Relaxed structures from a DFT study of the gas-phase protolysis MoF5 + CH3OH → Mo(CH3O)F4 + HF

They can include metastable forms and fragments. Learned potentials proposed many of the starting structures.

A free molecule (1 C, 4 F, 3 H, 1 Mo and 1 O atoms, doublet), relaxed in ωB97X-D3(BJ):
10
pbc="F F F"
Mo 0.5 0.802 0.907
C -0.697 -1.015 -1.085
H -0.81 -2.085 -0.859
H 0.244 -0.832 -1.621
H -1.553 -0.671 -1.683
O -0.73 -0.305 0.162
F 0.283 2.533 0.402
F 1.642 0.547 -0.575
F 1.704 -0.072 1.95
F -0.584 1.099 2.402

The reactants' complex (1 C, 5 F, 4 H, 1 Mo and 1 O atoms, doublet), relaxed in ωB97X-D3(BJ):
12
pbc="F F F"
Mo 0.623 0.483 1.155
F -0.665 1.708 1.518
F 1.92 1.002 2.338
F 1.518 -0.928 0.404
F -0.166 -0.713 2.379
F 1.295 1.603 -0.197
C -0.614 -0.457 -1.626
H 0.056 -1.321 -1.738
H -1.555 -0.611 -2.172
H -0.113 0.451 -1.982
O -0.912 -0.233 -0.23
H -1.388 -0.985 0.151
